Calculated properties

Zn4SSeTe2 (I-42m); r2SCAN+D3(BJ)-ATM; ΔE_f: -0.69 eV/atom
TaRuNiAl (F-43m); LDA; calculated E_g: 0.00 eV
TaPd6Al (P4/mmm); HSE06 (remark: without LO-TO splitting); highest optical phonon frequency at Γ: 226 cm⁻¹
In2AlMg (F222); PBEsol; volume per atom: 21.8 A^3/atom